Calculations on CsRbBa2I6 (space group Pmn2_1) with PET-MAD-S 1.6 (machine-learned potential) yield a formation energy of -2.12 eV per atom.

Calculations on a neutral Ga-on-Al antisite (site 2 of 3) in Mg2GaAl3O8 (space group P1) (28-atom cell, from the pure elements) with PBEsol (remark: doubtful: it relaxed to a cell whose proportions differ from the given one's by over 8%) yield a formation energy of 3.17 eV.

With PBE, we obtain for the (11-20) surface of Al2AsSb (space group R3m) (8.5 Å film) an ionization energy of 5.06 eV.

With PBEsol, we obtain for the (010) ordered In0.25Ga0.75N surface (space group Cm) (4.9 Å slab) an electron affinity of 4.61 eV.

Calculations on rutile SnO2 (space group P4_2/mnm) (at a (001) biaxial strain of +3%) with PBE+D3 yield a theoretical widest gap near the Fermi level of 0.412 eV and a theoretical gap between filled and empty levels of 0.412 eV. Experiment gives unstrained SnO2 (rutile, P42/mnm) a band gap of 3.7 eV (0 K).

Calculations on the (001) ZrSnO4 surface (space group I4_1/amd) (6.9 Å slab) with LAK (remark: doubtful: it includes the strain energy of another functional's geometry) yield a surface energy of 2.32 J/m².

With r²SCAN+rVV10, we obtain for a nanosheet of SnPtS2Se2 (space group P2/m) (3L) a cleavage energy of 0.31 J/m².

With r2SCAN, we obtain for ordered K0.5Na0.5Au2 (space group P6_3mc) a theoretical band gap of 0.00 eV.

With PET-OMat-S (machine-learned potential), we obtain for La2AuZn (space group P4/mmm) a bulk modulus of 51 GPa.

Calculations on the (100) surface of FeNiB2 (space group Pmn21) (4.6 Å film) with LDA (remark: doubtful: it includes the strain energy of another functional's geometry) yield a surface energy of 3.63 J/m².

Calculations on the (10-10) TiMoN2 surface (space group P-3m1) (4.9 Å slab) with LDA yield a density of states within about 0.2 eV of the Fermi level of 0.512 states/eV per atom.

Calculations on the (110) chalcopyrite MgSiAs2 surface (space group I-42d) (4.2 Å slab) with r2SCAN yield an ionization energy of 5.59 eV.

Calculations on ordered PbSe0.5S0.5 (space group P4/mmm) with PBE yield a density of 7.637 g/cm³, a mean distance to the nearest neighbour of 3.056 Å, a mean distance from S to its 6 nearest neighbours of 3.057 Å and a mean distance from Se to its 6 nearest neighbours of 3.057 Å.

With LDA, we obtain for the (10-11) RhCo surface (space group R-3m) (9.0 Å slab) a theoretical band gap of 0.00 eV.

Calculations on a neutral vacant Mg site (VMg) in MgCr2O4 (space group I4_1/amd) (supercell of 28 atoms) with PBEsol yield a mean outward shift of the defect site's first shell of neighbours of 0.082 Å and a largest shift of a host atom of 0.083 Å.

With PBE, we obtain for Pt4CuAl10 (space group I4/mmm) a lattice constant a of 4.174 Å and a lattice constant c of 29.71 Å.

With WC, we obtain for CdAlCrS4 (space group Imma) (remark: doubtful: it includes the strain energy of another functional's geometry) a formation energy of -0.91 eV per atom.

With PBEsol, we obtain for the (11-20) ZrWC2 surface (space group P-6m2) (4.6 Å slab) a surface energy of 2.78 J/m².

Calculations on Pd5Pt3Ge4Si4 (space group Cm) with PET-OMAD-S (machine-learned potential) yield a shear modulus (Hill average) of 56.29 GPa, a Young's modulus (Hill average) of 150.7 GPa, a highest zone-centre vibration of the computed cell of 383.7 cm⁻¹ and an energy of mixing from Pd2GeSi and Pt2GeSi in the Pmn21 structure of -12.56 meV/atom.

Calculations on the (110) surface of rock-salt LaSe (space group Fm-3m) (8.5 Å film) with PBE yield a work function of 2.50 eV.

Calculations on a La substitutional on Sr (LaSr) in SrAg2 (space group Imma) (La doping level: 25%) with MS2 yield a density of states within about 0.4 eV of the Fermi level of 0.504 states/eV per atom.

Calculations on neutral interstitial Al (Al_{i}) in ordered Ga0.5Al0.5N (space group Cm) (36-atom supercell, elemental reference states) with SevenNet-l3i5+D3(BJ) (machine-learned potential) yield a formation energy of 6.12 eV.

Calculations on Sb2SSeI2 (space group Pmn2_1) with PBE+D3(BJ) yield a theoretical widest gap near the Fermi level of 1.427 eV and a theoretical gap between filled and empty levels of 1.427 eV.

Calculations on Ti substituting for Hf in HfNbSnS6 (space group P3m1) (1 in 4) with PBE+D3(BJ) yield a substitution energy of 0.84 eV.

With r2SCAN, we obtain for Ru2PtNi (space group P4mm) (remark: doubtful: it includes the strain energy of another functional's geometry) a formation energy of 0.04 eV per atom.

With PBE, we obtain for the (010) TiMo2 surface (space group Fmmm) (11.4 Å slab) a mean distance to the nearest neighbour of 2.690 Å, a distance between the film's outermost nuclei of 9.172 Å and a shortest distance between two atoms of 2.645 Å.

Calculations on TeSe5 (space group P1) with PET-OMAD-S (machine-learned potential) (remark: doubtful: it relaxed to a cell whose proportions differ from the given one's by over 8%) yield a formation energy of 0.00 eV per atom.

Calculations on GeLuScTiO6 (space group R3) with MACE-MPA-0 (machine-learned potential) yield a bulk modulus of 143 GPa.

Calculations on the (10-10) 1T-PdTe2 surface (10.5 Å slab) with PBEsol yield a mean distance to the nearest neighbour of 2.638 Å, a distance between the film's outermost nuclei of 9.074 Å and a shortest distance between two atoms of 2.633 Å.

With PBE, we obtain for the (10-10) hexagonal close-packed Tc surface (9.4 Å slab) (remark: doubtful: it includes the strain energy of another functional's geometry) a surface energy of 2.51 J/m².

Calculations on the (110) AlAs surface (10.1 Å slab) with PBE yield a mean distance to the nearest neighbour of 2.464 Å, a distance between the film's outermost nuclei of 8.549 Å and a shortest distance between two atoms of 2.442 Å.

Calculations on a neutral Cl-on-Br antisite (ClBr) in Li6O2ClBr (space group P4/mmm) (40-atom supercell, elemental reference states) with PET-OMat-S (machine-learned potential) yield a formation energy of -0.67 eV.